Simulation summary

* CsFe2PdCl8 (space group C2/m): r²SCAN+U+rVV10 3p-projected electron count per Cl site in the occupied bands 5.5, centre of gravity of the occupied Cl 3p states with respect to the top of the valence band -3.27 eV